Calculated properties

BiAgSeS [#186] was studied in r2SCAN+rVV10, where its field gradient Vzz (Ag) equals -6.22 ×10²¹ V/m², its field gradient's asymmetry (Ag) equals 0.00, its field gradient Vzz (Bi) equals -0.114 ×10²¹ V/m², its field gradient's asymmetry (Bi) equals 0.00, its quadrupole coupling size (Bi) equals 1.16 MHz and its highest NQR line (Bi) equals 0.194 MHz.